Simulation summary

r2SCAN+rVV10 gives the reaction O-H* + O-SiH3* → (O)2SiH2* + H2 (later ligand exchange; following O-H* + SiH3(NiPr2) → O-SiH3* + HNiPr2; the grafted Si is bonded to one O of the surface) on (101)-oriented alpha-cristobalite SiO2 with a silanol number of 4.9 OH/nm2 (all single silanols) (simulation cell of area 1.63 nm²) a highest occupied level of the slab relative to the vacuum level before the reaction of -8.12 eV, an E_LUMO − E_vac of the slab before reaction of -1.52 eV and an outward dipole moment of the cell at the transition state relative to the unreacted surface of -0.14 e Å.
harmonic transition-state theory on rev-vdW-DF2 gives the reaction Al(C2H5)2(hfac)* → Al(C2H5)(hfac)* + C2H5* on Al/Cu-terminated θ-CuAl2(101) (hfac: hexafluoroacetylacetonate) (remark: this method missed its lab check on barriers; an earlier saddle may be higher; further bonds break past the saddle) a log₁₀ of the forward rate constant k_f (s⁻¹) at 200 °C of 9.1, a log₁₀ of the forward rate constant k_f (s⁻¹) at 300 °C of 9.9, a log₁₀ of the forward rate constant k_f (s⁻¹) at 400 °C of 10.4, a log₁₀(k_−1/s⁻¹), reverse step, per site with θ = 1 for each reacting adsorbate, T = 300 °C of 4.8 and a log₁₀ of the surface reaction probability per collision from the gas phase at 300 °C of 0.0.
r2SCAN+rVV10 gives single V atom on free-standing ML 1H-MoTe2 with one empty Te column (at the saddle point for penetration through the sheet) a perpendicular distance from the mid-plane of the sheet of 1.75 Å, a Bader charge of V of 0.74 e, a μ_V (Hirshfeld) of 2.06 μ_B, a total spin magnetic moment of 1 μ_B, a shortest V-Mo distance of 2.32 Å and a shortest V-Te distance of 2.73 Å.
r2SCAN molecular dynamics gives the recoil ejection of OH from the surface of GaN(10-10), with one OH on each top Ga and one H on each top N (kick along the outward normal to the group OH as a whole, which has 1 O-Ga bond to the surface and whose O lies 0.48 Å below the highest atom, 0.99 nm² cell at 0 K) (remark: not checked against measurements) an estimated outward kinetic energy of the ejected OH after a recoil of 5.243 eV of 0.14 eV and an estimated outward kinetic energy of the ejected OH after a recoil of 7.191 eV of 2.16 eV.
LDA on r2SCAN+rVV10 geometries predicts that an unsupported 8-cation-layer Hf0.5Zr0.5O2 (110) slab cleaved from the monoclinic P21/c phase (alternating planes of hafnium and zirconium, uptake of 1 NH3 per 38 Å² cell on each face) (remark: not checked against measurements) has a γ_surf (mean of both faces, relative to the crystal and free NH3 at 0 K) of 0.88 J/m2, an energy with respect to the bulk monoclinic (P21/c) phase and isolated NH3 at 0 K of 261.8 meV per cation, a parent-crystal ΔE vs. bulk monoclinic (P21/c) of 0.3 meV per cation and a total-energy change on adsorption per NH3 added to the pristine slab (negative if stabilizing) of -1.816 eV.
harmonic transition-state theory on RPBE//rev-vdW-DF2 predicts that HCOOH(a) → COOH(a) + H(a) on the Rh(100) facet has a log₁₀ of the forward rate constant k_f (s⁻¹) at 200 °C of 6.6, a log₁₀ of the forward rate constant k_f (s⁻¹) at 300 °C of 7.4, a log₁₀ of the forward rate constant k_f (s⁻¹) at 400 °C of 8.0, a log₁₀(k_−1/s⁻¹), reverse step, per site with θ = 1 for each reacting adsorbate, T = 300 °C of 4.0 and a log₁₀ of the surface reaction probability per collision from the gas phase at 300 °C of -7.5.
DD-r2SCAN gives the complex formed by Al on the Y site and Zr on the Y site in C-type Y2O3 (lowest formation energy configuration for each q) (remark: its two charges lie on unlike sites or axes; not checked against measurements) an ε(2+/+) − E_v of 1.45 eV, a pressure coefficient of ε(+2/+1) − E_V of 14 meV/GPa and a pressure coefficient of the (+2/+1) transition level relative to the conduction band, as depth below the CBM of 15 meV/GPa.
LAK on r2SCAN geometries gives an O atom (bonded to 4 In; 2.66 Å from the defect) (the higher in coupling of 2 such) at an O vacancy with one H 3.1 Å away (charge -1; as H on metal; the missing O was bonded to 4 In; the metals nearest to the vacant site are In at 1.7 Å, In at 1.9 Å, In at 2.2 Å, In at 3.1 Å and In at 3.7 Å) in amorphous indium gallium zinc oxide with an atomic ratio of In:Ga:Zn = 10:1:1 (remark: such values missed their lab check; a learned potential made the glass; it may ionize in a larger cell; metals trap two of the electrons, and in HSE06 such forms are almost never as stable as charge +1) a nuclear quadrupole coupling constant C_Q of ¹⁷O of 2.48 MHz.
r2SCAN+rVV10 predicts that the reaction O-H* + Sn(NMe2)4 → O-Sn(NMe2)3* + HNMe2 (first ligand exchange) on hydroxylated monoclinic ZrO2(-111), with 2.3 terminal OH, 2.3 bridging OH and 2.3 H2O per nm² (1.33 nm² cell) (remark: not checked against measurements) has a reactant adsorption energy (negative if bound) of -1.39 eV, an E_rxn (separated products vs. separated reactants) of -0.36 eV, a best-site reaction energy including product desorption, from separated reactants to separated products (best of the sites found) of -1.65 eV, an energy change from separated reactants to products still adsorbed on the surface of -1.42 eV and a desorption energy of the gas-phase product of 1.07 eV.
optB88-vdW//rev-vdW-DF2 predicts that H2O* → OH* + H* on acac-precovered Mo(110) (2.3 acac/nm²) (1.75 nm² cell, acac: acetylacetonate) (remark: not checked against measurements; the layer rearranges into a lower form than its reference; the layer has a lower arrangement that the search missed) has a reaction energy at infinite separation of the adsorbed species of -0.96 eV.
a collision-limit estimate on CCSD(T)//PBE0-D3(BJ) gives the gas-phase reaction Ge(OAc)2 → Ge(OAc) + OAc (remark: not checked against measurements; the program warned about an electronic state) an upper-limit estimate of log10(k_∞ / s⁻¹) at T = 200 °C of -25.8, an upper-limit estimate of log10(k_∞ / s⁻¹) at T = 300 °C of -17.9 and an upper-limit estimate of log10(k_∞ / s⁻¹) at T = 400 °C of -12.4.
HSE06 on r2SCAN geometries gives an O atom (neighbours Ga at 1.95 Å (which has 5 O), Ga at 1.99 Å (5 O), In at 2.15 Å (5 O), In at 2.49 Å (5 O); 2.69 Å from the defect) at an O vacancy holding one H (charge +1; as H on metal; the missing O was bonded to 3 In and 1 Ga; nearest metals Ga at 1.9 Å, In at 2.1 Å, In at 2.3 Å, In at 2.7 Å and In at 3.6 Å) in amorphous In-Ga oxide (In:Ga = 1:2) (remark: such values missed their lab check; a learned potential made the glass; the sign means little, as η is near 1) a nuclear quadrupole coupling constant C_Q of ¹⁷O of -2.37 MHz and an electric-field-gradient (EFG) asymmetry η of 0.99.